Simulation summary

| Crystal | Symmetry | Case | Functional | Remark | Result |
|---|---|---|---|---|---|
| hexagonal B₂Zr | P6/mmm, No. 191 | interstitial Cd diffusion | DFT (r2SCAN) | not checked against measurements; may not be converged with the cell's size; a lower path may be missing | solution energy at the highest saddle point, relative to bulk Cd 15.70 eV |
| TaN | P-62m | Ti migration by the interstitial mechanism | RPBE on r²SCAN geometries | not checked against measurements; may not be converged with the cell's size | solution energy at the highest saddle point, relative to bulk Ti 9.06 eV |
| tetragonal MoSi₂ | I4/mmm, No. 139 | interstitial Ir diffusion | DFT (r2SCAN) | not checked against measurements; may not be converged with the cell's size | solution energy at the highest saddle point, relative to bulk Ir 7.69 eV |
| hexagonal Ti | P6₃/mmc, No. 194 | interstitial Rh diffusion | optB86b-vdW on r²SCAN geometries | not checked against measurements | solution energy at the highest saddle point, relative to bulk Rh 0.85 eV |
| hexagonal B₂Hf | P6/mmm, No. 191 | interstitial W diffusion | optB86b-vdW on r²SCAN geometries | not checked against measurements; may not be converged with the cell's size; a lower path may be missing | solution energy at the highest saddle point, relative to bulk W 15.71 eV |